DFT results

crystal & symmetry & experimental value & method & result \\
\hline
gold germanide Au$_{2}$Ge & I4$_{1}$/amd, tetragonal & - & r²SCAN & theoretical density 13.15 g/cm³; average distance from Ge to its 16 nearest neighbors 3.263 angstrom \\
indium gallium phosphide In$_{3}$GaP$_{4}$ & P$\bar{4}$3m, cubic & - & PBEsol & theoretical density 4.657 g/cm³; mean NN distance 2.443 angstrom; cell parameter a 5.767 angstrom; average distance from Ga to its 4 nearest neighbors 2.387 angstrom; average distance from In to its 4 nearest neighbors 2.536 angstrom \\
Sn4Se7S & R3m & - & PBE & theoretical density 5.291 g/cm³; mean NN distance 2.707 angstrom; cell parameter a 7.744 angstrom; lattice constant c 19.21 angstrom; average distance from S to its 3 nearest neighbors 2.631 angstrom; average distance from Se to its 3 nearest neighbors 2.748 angstrom \\
Ag$_{2}$In$_{2}$Se$_{3}$S & C2, monoclinic & - & PBE & theoretical density 5.306 g/cm³; mean NN distance 2.575 angstrom; cell parameter a 13.35 angstrom; unit cell dimension b 6.149 angstrom; lattice constant c 6.099 angstrom; interaxial angle β in the conventional cell 116.7 deg \\
intermetallic Y$_{6}$FeCu$_{3}$ & P$\bar{6}$, hexagonal & - & PBEsol & theoretical density 5.718 g/cm³; mean NN distance 2.774 angstrom; cell parameter a 7.464 angstrom; lattice constant c 4.694 angstrom; average distance from Cu to its 2 nearest neighbors 2.541 angstrom; average distance from Fe to its 2 nearest neighbors 2.881 angstrom \\
Si4SnGe3 & P21/m & - & PBEsol & theoretical density 4.124 g/cm³; mean NN distance 2.395 angstrom; cell parameter a 6.925 angstrom; unit cell dimension b 4.000 angstrom; lattice constant c 13.26 angstrom; interaxial angle β in the conventional cell 100.1 deg \\
scandium aluminum nitride Sc$_{3}$Al$_{2}$N$_{5}$ & Immm, orthorhombic & - & PBEsol & theoretical density 4.269 g/cm³; mean NN distance 2.105 angstrom; cell parameter a 3.033 angstrom; unit cell dimension b 4.383 angstrom; lattice constant c 15.15 angstrom; average distance from Al to its 6 nearest neighbors 2.107 angstrom \\
bct In & - & density 7.31 g/cm³ (distorted ccp) & PBE & theoretical density 6.929 g/cm³; mean NN distance 3.353 angstrom \\